{"formula": "rhombohedral ScGaMgO4", "sg": "#160", "case": "+3% biaxial strain in the (10-10) plane", "xc": "PBE", "remark": "doubtful", "mh* (harmonic average over directions) [m0]": 1.494}
{"formula": "trigonal WMo2ReS8", "sg": "#156", "case": "+2.25% biaxial strain in the (0001) plane", "xc": "PBE+D3(BJ)", "out-of-plane strain ε⊥ for the (0001) orientation [%]": -0.899}
{"formula": "tetragonal AlCu", "sg": "#123", "case": "+1% biaxial strain in the (110) plane", "xc": "PBEsol", "lowest q = 0 optical phonon frequency ν_opt (minus sign if imaginary) [cm⁻¹]": 228.8}
{"formula": "Sc2YGa3N6", "sg": "Cm", "xc": "LDA", "calculated minimum direct band gap [eV]": 0.900}